CaGa2SiO6 [Cc, #9]; DFT-HSE06; mean distance from the Ga site to its first shell of neighbours: 1.942 Å
Ga6N2P3Sb [Pm, #6]; DFT-r2SCAN (remark: doubtful: the result may have an error that comes from the set-up or the analysis); mean distance from the Ga site to its first shell of neighbours: 2.217 Å
GaB3N2P2 [Pm, #6]; DFT-PBEsol; mean distance from the Ga site to its first shell of neighbours: 1.863 Å
Ga4S2Se3Te [Pm, #6]; rev-vdW-DF2; mean distance from the Ga site to its first shell of neighbours: 2.537 Å
FeGaSi [C2/m, #12]; DFT-PBEsol; mean distance from the Ga site to its first shell of neighbours: 2.538 Å
La3Zn2Ga4 [C2/m, #12]; DFT-PBEsol; mean distance from the Ga site to its first shell of neighbours: 2.948 Å